With PBEsol, we obtain for neutral Li_i in Sr2MgH6 (space group No. 164) (cell size N_atoms = 27) a theoretical largest energy gap near the Fermi level of 2.438 eV and a theoretical ε(lowest unoccupied) − ε(highest occupied) of 0.000 eV.